Simulation summary

a-InGaZnO4, O atom (bonded to 1 In, 2 Ga and 1 Zn; 2.72 Å from the defect) at an O vacancy holding one H (charge +1; as H on metal; the missing O was bonded to 2 Ga and 1 Zn; nearest metals Zn at 2.2 Å, Ga at 2.2 Å, Ga at 2.4 Å, Zn at 2.8 Å and Ga at 3.2 Å) | r2SCAN meta-GGA (remark: not checked against measurements; a learned potential made the glass; without the cell's charged background, about 0.2 eV higher per unit of positive charge; with the core hole its sign may differ) | initial-state ΔBE(O 1s) vs. the O mean in the defect-free film: 0.32 eV | initial-state chemical shift of the O 1s XPS binding energy from the same atom's defect-free value: -0.01 eV